Computed values

PBE run on (001)-oriented B1 CdO surface, slab thickness = 7.2 Å finished: electronic DOS in a window of about ±0.2 eV centered on the Fermi energy = 0.074 states/eV per atom
PBEsol run on Zn6SSe5 in #156, neutral point defect Vac_Se (site 5 of 5), 36-atom simulation cell finished: average outward breathing displacement of the defect's nearest neighbours = -0.318 Å, maximum change in position of a host atom = 0.674 Å